First-principles data

r2SCAN+rVV10 run on ScHfIrCo in F-43m finished: DOS near EF (about ±0.4 eV) = 0.337 states/eV per atom, spin polarisation in the vicinity of the Fermi level = 64.10 %, maximum site-projected spin moment = 1.483 μB
HSE12 run on MgTiTa in P4/nmm, W substituting for Ta, 1 in 8 finished: DOS near EF (about ±0.4 eV) = 0.533 states/eV per atom